DFT results

formula & space group & case & functional & remark & result \\
\hline
wurtzite aluminum nitride & P6$_3$mc, hexagonal & $\mathrm{Ca_{Al}}$-$\mathrm{O_{N}}$, charge +1, spin 1/2, about C1 symmetry, nucleus: N with 4 Al at 1.85 to 1.91 Å, 2.81 Å from the atom with the most spin & r2SCAN on HSE06 geometries & in a test radical the isotropic part was over 25% off the all-electron value & ¹⁴N isotropic hyperfine coupling constant 4.33 MHz; dipolar hyperfine coupling T of ¹⁴N (A∥ = A$_{iso}$ + 2T) 3.50 MHz \\
h-boron nitride & P6$_3$/mmc, hexagonal & $\mathrm{Mg_{B}}$-$\mathrm{O_{N}}$, at the measured lattice, charge +1, spin 1/2, about Cs symmetry, nucleus: N with 2 B at 1.42 to 1.43 Å and 1 Mg at 1.95 Å, with the most spin, mean of 2 alike & DD-PBE0 on HSE06 geometries & - & ¹⁴N isotropic hyperfine coupling constant 43.8 MHz; dipolar hyperfine coupling T of ¹⁴N (A∥ = A$_{iso}$ + 2T) 21.4 MHz; ¹⁴N nuclear quadrupole coupling constant 2.00 MHz; site spin magnetisation (Voronoi-cell integration) 0.410 electrons \\
wurtzite gallium nitride & - & $\mathrm{Mn_{Ga}}$-$\mathrm{Be_{i}}$, charge +2, spin 2, about Cs symmetry, nucleus: N with 1 Mn at 1.93 Å and 3 Ga at 1.97 to 1.98 Å, 1.93 Å from the atom with the most spin & r2SCAN on HSE06 geometries & in a test radical the isotropic part was over 25% off the all-electron value & ¹⁴N isotropic hyperfine coupling constant -2.23 MHz; dipolar hyperfine coupling T of ¹⁴N (A∥ = A$_{iso}$ + 2T) -1.54 MHz \\
β-silicon nitride & - & $\mathrm{Mg_{Si}}$-$\mathrm{P_{Si}}$, charge 0, spin 1/2, about C1 symmetry, nucleus: N with 3 Si at 1.73 to 1.75 Å, 2.75 Å from the atom with the most spin & PBEsol on HSE06 geometries & - & ¹⁴N isotropic hyperfine coupling constant 1.94 MHz; dipolar hyperfine coupling T of ¹⁴N (A∥ = A$_{iso}$ + 2T) 2.00 MHz; ¹⁴N nuclear quadrupole coupling constant -2.06 MHz; site spin magnetisation (Voronoi-cell integration) 0.035 electrons \\